| Compound | Symmetry | Case | Theory | Remark | Conduction band minimum below the vacuum level [eV] |
|---|---|---|---|---|---|
| GaSBr | Pmn21 | sheet, 1 layer | rVV10 | - | 4.66 |
| (010) BeZnS$_2$ surface | Cm | 5.4-Å-thick slab | DFT (PBEsol) | - | 4.02 |
| (100) U$_3$O$_8$ surface | Cmmm | 10.4-Å-thick slab | hybrid DFT (HSE06) | doubtful | 5.38 |
| (010) GaAlS$_2$Se surface | Cm | 7.5-Å-thick slab | r²SCAN+rVV10 | - | 3.85 |
| (010) Be$_2$HgZnSe$_4$ surface | Cm | 5.8-Å-thick slab | DFT (PBEsol) | - | 4.00 |
| SrSbS2I | P21/m | (110) surface, 16.8 Å film | DFT (r2SCAN) | - | 3.94 |
| (010) K$_2$Li$_3$Br$_5$ surface | C2/m | 8.4-Å-thick slab | r²SCAN+D4 | - | 1.49 |
| (10$\bar{1}$0) CdSn$_3$Se$_4$ surface | R$\bar{3}$m | 4.8-Å-thick slab | HISS | - | 3.88 |
| (010) Pb$_2$HgS$_3$ surface | C2/m | 14.8-Å-thick slab | DFT (r2SCAN) | - | 4.19 |
| (100) CdSn$_4$Se$_5$ surface | I4/m | 9.3-Å-thick slab | DFT (PBEsol) | - | 3.88 |
| (10$\bar{1}$0) TeO$_3$ surface | R$\bar{3}$c | 7.2-Å-thick slab | r²SCAN+D4 | - | 7.21 |
| (100) Sc$_4$GeO$_8$ surface | C2/m | 10.1-Å-thick slab | HSEsol | - | 3.77 |